Calculations on trigonal Ga2Bi2S5 (P-3m1) with r2SCAN+rVV10 yield an E_f of -0.45 eV per atom.
Calculations on cubic Ca2AlTaO6 (Fm-3m) with mBJ yield an energy at which optical absorption first reaches 10 per micrometre of 5.797 eV, a reflectance at 589 nm of 10.23 %, a RI at 589 nm of 1.941, an extinction coefficient k at 589 nm of 0.000, a RI at 193 nm of 2.865 and an extinction coefficient k at 193 nm of 1.385.
With PET-OMat-S (machine-learned potential), we obtain for rhombohedral CaNi4In2Sn (R-3m) a bulk modulus K of 64 GPa.
Calculations on tetragonal Ti8Fe6IrRh (I4/mmm) with PET-OMat-S (machine-learned potential) yield a volume of 13.5 Å3/atom.